Task: estimate the a learned potential (on structures that it relaxed and DFT didn't) result for Cs16Li16Co7O28(CO4) (P1) (ion: Li, by: vacancy, directions: 1).
Answer: Li vacancy migration barrier along the lowest-energy path (machine-learning potential) 0.77 eV